DFT results

[r2SCAN+rVV10 with HSE06 band edges] Al6Ge5(10-11) deposited on Mg3P2O8(011): valence offset (film less substrate) = 4.31 eV, conduction offset (film less substrate) = -2.13 eV
[r2SCAN+rVV10 with HSE06 band edges] P42/mnm MgF2(110) on R-3m NaRhO2(10-14): valence offset (film less substrate) = -4.87 eV, conduction offset (film less substrate) = 1.51 eV
[r2SCAN+rVV10 with HSE06 band edges] cubic LaAlO3(110) deposited on Nb2O5(100): valence offset (film less substrate) = 0.31 eV, conduction offset (film less substrate) = 1.07 eV
[r2SCAN+rVV10 with HSE06 band edges] I-42d ZnSnP2(110) on F-43m ZnS(110) (remark: not checked against measurements): valence offset (film less substrate) = 1.21 eV, conduction offset (film less substrate) = -0.47 eV
[r2SCAN+rVV10 with HSE06 band edges] InP(110) deposited on InGaAs2(112) [zincblende (110)], coincidence cell 2 (remark: not checked against measurements): valence offset (film less substrate) = -0.50 eV, conduction offset (film less substrate) = 0.32 eV
[r2SCAN+rVV10 with HSE06 band edges] NiSi3P4(100) deposited on SnO(001): valence offset (film less substrate) = -0.46 eV, conduction offset (film less substrate) = 0.22 eV
[r2SCAN+rVV10 with HSE06 band edges] CdSnP2(110) deposited on CuBr(110) (remark: not checked against measurements): valence offset (film less substrate) = 0.21 eV, conduction offset (film less substrate) = -0.78 eV
[r2SCAN+rVV10 with HSE06 band edges] P63/mmc MoSe2(0001) on Cmcm TlI(010): valence offset (film less substrate) = -0.04 eV